With r2SCAN+rVV10, we obtain for one H2O molecule in amorphous TiSi2O6 network (at one cell's bottleneck, in a ring of 5 Ti, 7 Si and 12 O atoms, centred 1.82 Å from the nearest atom of the undisturbed glass, closest contact H to O 2.02 Å) (remark: a learned potential made the glass; one of the path's saddles is unconfirmed, so the barrier may be too low; a lower path may be missing) a hopping distance for the barrier crossing of 2.9 Å, a max net atomic shift over the hop (glass atoms only) of 0.8 Å, an E_m of that single hop from its higher-energy site (coarser settings) of 0.33 eV and an E_m of that single hop from its lower-energy site (coarser settings) of 0.82 eV.